DFT results

Task: estimate the B3LYP-D4/C-PCM result for the first transition state in the aqueous cleavage of the Si-N bond of Si(OSiH3)2(NH2)-NHSiH3 (a cluster model of silicon oxynitride) by F⁻ with NH4⁺ (3 further explicit waters, etchant at 1 mol/L, its parts already together, associative path; at this point: Si-F forms).
Answer: length of the Si–N bond to the leaving group 1.713 Å, abs(ν_imag) 86 cm⁻¹, d(Si–F) of the forming bond 2.409 Å and angle between the forming bond and the leaving-group bond 79 °

Q: What does ωB97X-D3(BJ) give for the transition state of the gas-phase ligand exchange Ti(N(CH3)2)4 + SiH2Cl2 → TiH(N(CH3)2)3 + SiHCl2N(CH3)2 (singlet path, step 2 of 2)?
A: The distance between the Si and N atoms that become bonded in the reaction is 1.73 Å and the silicon-nitrogen bond order from Mayer analysis for the bond that the reaction forms is 1.04.

Q: What does B3LYP-D4/C-PCM give for the second transition state in the aqueous cleavage of the Si-N bond of Si(OPO(OH)2)(OH)2-NHSiH3 (a cluster model of nitride in phosphoric acid) by OH⁻ with N(CH3)4⁺ (3 further explicit waters, etchant at 1 mol/L, its parts already together, associative path; at this point: Si-N breaks)?
A: The length of the Si–N bond to the leaving group is 2.477 Å and the abs(ν_imag) is 128 cm⁻¹.

Task: estimate the B3LYP-D4/C-PCM result for Int-1 on the aqueous F⁻ pathway breaking the Si-N bond of the cluster SiF3-NHSiH3 (model of silicon nitride) (2 further explicit waters, etchant at 1 mol/L, associative path; at this point: adduct).
Answer: length of the Si–N bond to the leaving group 1.714 Å

Task: estimate the ωB97X-D3(BJ) result for the product complex of the gas-phase reaction Mo(N(CH3)2)4 + SiH(NH2)3 → MoH(N(CH3)2)3 + Si(NH2)3(N(CH3)2) (singlet; second reactant: a molecular model of a hydride on nitride; surface modeled: silicon nitride).
Answer: distance between the Si and N atoms that become bonded in the reaction 1.71 Å and silicon-nitrogen bond order from Mayer analysis for the bond that the reaction forms 1.17

Task: estimate the B3LYP-D4/C-PCM result for the first transition state in the aqueous cleavage of the Si-N bond of Si(OSiH3)3-NHSiH3 (a cluster model of silicon oxynitride) by F⁻ with NH4⁺ (3 further explicit waters, etchant at 1 mol/L, its parts already together, associative path; at this point: Si-F forms).
Answer: length of the Si–N bond to the leaving group 1.719 Å, abs(ν_imag) 109 cm⁻¹, d(Si–F) of the forming bond 2.355 Å and angle between the forming bond and the leaving-group bond 79 °

Task: estimate the B3LYP-D4/C-PCM result for the first transition state for cleavage of the Si–N bond in the SiCN cluster model Si(CH2SiH3)(OH)2-NHSiH3 by H2F3⁻ in aqueous solution (3 further explicit waters, etchant at 1 mol/L, associative path; at this point: Si-F forms).
Answer: length of the Si–N bond to the leaving group 1.885 Å, abs(ν_imag) 154 cm⁻¹, d(Si–F) of the forming bond 2.322 Å and angle between the forming bond and the leaving-group bond 170 °

Task: estimate the B3LYP-D4/C-PCM result for the fourth intermediate in the aqueous cleavage of the Si-N bond of Si(NH2)3-N(CH3)SiH3 (a cluster model of SiCN) by HF with H3O⁺ (3 further explicit waters, etchant at 1 mol/L, its parts already together, associative path; at this point: adduct).
Answer: length of the Si–N bond to the leaving group 1.782 Å